Ruddlesden-Popper MnSr₂O₄ was studied in DFT-LDA, where its hole conductivity effective mass (directional harmonic mean) equals 2.932 m0 and its largest local magnetic moment (spin contribution) equals 2.398 μ_B. Measurements on MnSr2O4 (I4/mmm) find an ordered moment of 2.42 μB (K2NiF4 type, for Mn, along c, neutron diffraction).

Within SCAN, Sc3Ga2N5 (R-3m) is found to have a hole conductivity effective mass (directional harmonic mean) of 0.653 m0.

Within GGA-PBE, a sheet of BiSbSeTe₂ (+3.2% uniaxial strain in its plane, at right angles to a shortest lattice vector) is found to have a hole conductivity effective mass (directional harmonic mean) of 0.515 m0, an E(ε) − E(0) of 5.786 meV/atom and a uniaxial stress as force per unit width (positive for tension) of 1.822 N/m.

Within GGA-PBEsol, AgRb₂SbO₄ (No. 11) (on the lattice of Rb2AgAsO4) (remark: doubtful) is found to have a hole conductivity effective mass (directional harmonic mean) of 1.811 m0.

Within GLLB-SC, GaScYN₃ (No. 44) (at 10 GPa) is found to have a hole conductivity effective mass (directional harmonic mean) of 0.591 m0.

Within GGA-PBE, Hf₂BiKO₆ (No. 38) (+2.4% biaxial strain in the (001) plane) is found to have a hole conductivity effective mass (directional harmonic mean) of 1.868 m0 and an avg. in-plane stress (+ = tension) of 6.491 GPa.

Within GGA-PBEsol, a sheet of Mo₂W₂S₅Se₃ is found to have a hole conductivity effective mass (directional harmonic mean) of 0.531 m0.

Ga₃InSe₃S (No. 156) (-1% biaxial strain in the (0001) plane) was studied in rev-vdW-DF2, where its hole conductivity effective mass (directional harmonic mean) equals 0.224 m0, its E(ε) − E(0) equals 1.766 meV/atom and its avg. in-plane stress (+ = tension) equals -1.049 GPa.